Computed values

Calculations on the $\mathrm{Hf_{Bi}}$ defect in AlBiF$_{6}$ (R$\bar{3}$) (substituted fraction x = 1/4) with DFT-PBEsol yield a net spin magnetic moment per cell of 1 μ_B and a maximum site-projected spin moment of 0.072 μ_B.

Calculations on the neutral $\mathrm{V_{Cd}}$ defect (site 3 of 4) in Cd$_{7}$PbS$_{8}$ (Amm2) (periodic cell with 32 atoms) with DFT-r2SCAN (remark: doubtful) yield a net spin magnetic moment per cell of 0.111 μ_B and a maximum site-projected spin moment of 0.022 μ_B.

Calculations on the $\mathrm{S_{Br}}$ defect in Cs$_{4}$Cl$_{3}$Br (Pm$\bar{3}$m) (substituted fraction x = 1/4) with DFT-r2SCAN yield a net spin magnetic moment per cell of 1 μ_B.

With DFT-PBEsol, we obtain for the $\mathrm{Pb_{In}}$ defect in cubic double perovskite InKCs$_{2}$Cl$_{6}$ (substituted fraction x = 1/4) (remark: doubtful: the moment doesn't fit the electron count, so bands are partly filled on this k-mesh) a net spin magnetic moment per cell of 0.733 μ_B and a maximum site-projected spin moment of 0.162 μ_B.

Calculations on the neutral $\mathrm{v_{O}}$ defect (site 2 of 4) in VZrSi$_{2}$O$_{7}$ (C2) (periodic cell with 33 atoms) with DFT-PBEsol yield a net spin magnetic moment per cell of 8.996 μ_B and a maximum site-projected spin moment of 2.498 μ_B.

With DFT-r2SCAN, we obtain for the $\mathrm{Ge_{Te}}$ defect in NiAs-type MgTe (6.25% Ge doping) a net spin magnetic moment per cell of 2 μ_B.

Calculations on the neutral $\mathrm{V_{In}}$ defect (next to 4 As) in Al$_{4}$In$_{2}$As$_{3}$Sb$_{3}$ (P3m1) (periodic cell with 48 atoms) with DFT-r2SCAN (remark: doubtful: the moment doesn't fit the electron count, so bands are partly filled on this k-mesh) yield a net spin magnetic moment per cell of 1.222 μ_B and a maximum site-projected spin moment of 0.293 μ_B.

Calculations on the $\mathrm{As_{C}}$ defect (site 3 of 3) in AgC$_{4}$N$_{3}$ (Ima2) (substituted fraction x = 1/32) with BEEF-vdW yield a net spin magnetic moment per cell of 1 μ_B and a maximum site-projected spin moment of 0.323 μ_B.

With DFT-PBEsol, we obtain for the neutral $\mathrm{V_{Sn}}$ defect in SnSi$_{11}$ (C222) (periodic cell with 48 atoms) (remark: doubtful) a net spin magnetic moment per cell of 0.219 μ_B and a maximum site-projected spin moment of 0.022 μ_B.

Calculations on the neutral $\mathrm{V_{Ba}}$ defect (13-fold site) in Bi$_{2}$Ba$_{5}$O$_{2}$ (P4/mmm) (periodic cell with 36 atoms) with DFT-r2SCAN (remark: doubtful) yield a net spin magnetic moment per cell of 0.487 μ_B and a maximum site-projected spin moment of 0.058 μ_B.

Calculations on the neutral $\mathrm{V_{Al}}$ defect in Al$_{2}$Sc$_{3}$YN$_{6}$ (P2/m) (periodic cell with 24 atoms) with AM05 (remark: doubtful: the moment doesn't fit the electron count, so bands are partly filled on this k-mesh) yield a net spin magnetic moment per cell of 1.751 μ_B and a maximum site-projected spin moment of 0.317 μ_B.

Calculations on the $\mathrm{Al_{Pb}}$ defect in PbCdNa$_{2}$O$_{4}$ (P2/m) (substituted fraction x = 1/4) with DFT-PBEsol yield a net spin magnetic moment per cell of 1 μ_B and a maximum site-projected spin moment of 0.192 μ_B.

Calculations on the $\mathrm{Ge_{N}}$ defect (site 6 of 8) in ZnN$_{6}$ (C2) (substituted fraction x = 1/48) with BLYP yield a net spin magnetic moment per cell of 1 μ_B and a maximum site-projected spin moment of 0.386 μ_B.

With r2SCAN+D3(BJ), we obtain for Te substituting for I (next to 2 In, 1 Na and 3 Rb) in Rb2NaInI4 (P2/m) (1 in 16) a net spin magnetic moment per cell of 1 μ_B and a maximum site-projected spin moment of 0.257 μ_B.

With r2SCAN+D4, we obtain for the neutral $\mathrm{V_{F}}$ defect (site 3 of 3) in AgMg$_{2}$F$_{5}$ (Cmcm) (periodic cell with 48 atoms) a net spin magnetic moment per cell of 1 μ_B and a maximum site-projected spin moment of 0.099 μ_B.

With r2SCAN+D3(BJ), we obtain for the $\mathrm{Sn_{Se}}$ defect (site 2 of 2) in gamma-InSe (substituted fraction x = 1/14) a net spin magnetic moment per cell of 0.000 μ_B and a maximum site-projected spin moment of 0.000 μ_B.

With DFT-r2SCAN, we obtain for the $\mathrm{Hf_{La}}$ defect in SnLa$_{2}$MgO$_{6}$ (R$\bar{3}$) (substituted fraction x = 1/6) a net spin magnetic moment per cell of 1 μ_B and a maximum site-projected spin moment of 0.319 μ_B.

Calculations on the neutral $\mathrm{V_{Au}}$ defect in AuBa$_{2}$O$_{2}$I (R$\bar{3}$m) (periodic cell with 24 atoms) with DFT-PBEsol yield a net spin magnetic moment per cell of 1 μ_B and a maximum site-projected spin moment of 0.098 μ_B.

Calculations on the $\mathrm{H_{O}}$ defect (2-fold site) in Ba$_{3}$As$_{2}$O$_{8}$ (R$\bar{3}$m) (substituted fraction x = 1/16) with DFT-r2SCAN yield a net spin magnetic moment per cell of 1.002 μ_B.

Calculations on a neutral Al-on-As antisite (site 3 of 7) in InGa3Al3As7 (R3m) (42-atom cell) with DFT-PBEsol (remark: doubtful: it relaxed to a cell whose proportions differ from the given one's by over 8%) yield a net spin magnetic moment per cell of 1 μ_B and a maximum site-projected spin moment of 0.127 μ_B.

Calculations on the $\mathrm{Ta_{Hf}}$ defect in HfGeO$_{4}$ (C2/c) (substituted fraction x = 1/4) with DFT-PBEsol (remark: doubtful: it relaxed to a cell whose proportions differ from the given one's by over 8%) yield a net spin magnetic moment per cell of 0.999 μ_B and a maximum site-projected spin moment of 0.651 μ_B.

Calculations on the neutral $\mathrm{Cr_{Ir}}$ defect (site 1 of 2) in RhIr$_{2}$Cr (I$\bar{4}$m2) (periodic cell with 32 atoms) with MS1 (remark: doubtful) yield a net spin magnetic moment per cell of 14.76 μ_B and a maximum site-projected spin moment of 2.300 μ_B.

Calculations on Pt substituting for Cr in KCrO2 (C2/m) (1 in 8) with LDA+U (remark: doubtful: the run may have ended in a false, metastable or unconverged electronic or spin state) yield a net spin magnetic moment per cell of 2 μ_B.

Calculations on the neutral $\mathrm{Ni_{Rh}}$ defect in Ni$_{2}$FeRhO$_{6}$ (R3) (periodic cell with 40 atoms) with optB86b-vdW+U (remark: doubtful) yield a net spin magnetic moment per cell of 29 μ_B and a maximum site-projected spin moment of 4.111 μ_B.

Calculations on the $\mathrm{Cd_{V}}$ defect in corundum-type V$_{2}$O$_{3}$ (substituted fraction x = 1/16) with DFT-HSE06 yield a net spin magnetic moment per cell of 29 μ_B and a maximum site-projected spin moment of 1.692 μ_B.

Calculations on Ir substituting for In in wurtzite InP (P63mc) (1 in 18) with DFT-PBEsol (remark: doubtful) yield a net spin magnetic moment per cell of 0.500 μ_B and a maximum site-projected spin moment of 0.135 μ_B.

Calculations on the $\mathrm{Sc_{Mo}}$ defect in 2H-MoTe$_{2}$ (P6$_{3}$/mmc) (substituted fraction x = 1/8) with optB88-vdW (remark: doubtful: the moment doesn't fit the electron count, so bands are partly filled on this k-mesh) yield a net spin magnetic moment per cell of 0.591 μ_B and a maximum site-projected spin moment of 0.122 μ_B.

With DFT-PBEsol, we obtain for the $\mathrm{Sb_{S}}$ defect in Zn$_{3}$Rb$_{2}$S$_{4}$ (Ibam) (substituted fraction x = 1/16) a net spin magnetic moment per cell of 1 μ_B and a maximum site-projected spin moment of 0.286 μ_B.

Calculations on the neutral $\mathrm{Ga_{i}}$ defect in GaCrMg$_{14}$ (P$\bar{6}$m2) (periodic cell with 32 atoms) with DFT-PBEsol (remark: doubtful) yield a net spin magnetic moment per cell of 7.541 μ_B.

With DFT-PBEsol, we obtain for the neutral $\mathrm{V_{Rb}}$ defect (16-fold site) in Au$_{2}$Rb$_{4}$O (C2/m) (periodic cell with 35 atoms) a net spin magnetic moment per cell of 0.996 μ_B and a maximum site-projected spin moment of 0.120 μ_B.

Calculations on the $\mathrm{Sb_{Cu}}$ defect in ilmenite-type VCuO$_{3}$ (R$\bar{3}$) (substituted fraction x = 1/8) with DFT-HSE06 yield a net spin magnetic moment per cell of 2 μ_B and a maximum site-projected spin moment of 1.139 μ_B.

With DFT (LDA), we obtain for the neutral $\mathrm{V_{La}}$ defect (site 1 of 4) in H-type La$_{2}$Si$_{2}$O$_{7}$ (P$\bar{1}$) (periodic cell with 44 atoms) a net spin magnetic moment per cell of 2.998 μ_B and a maximum site-projected spin moment of 0.456 μ_B.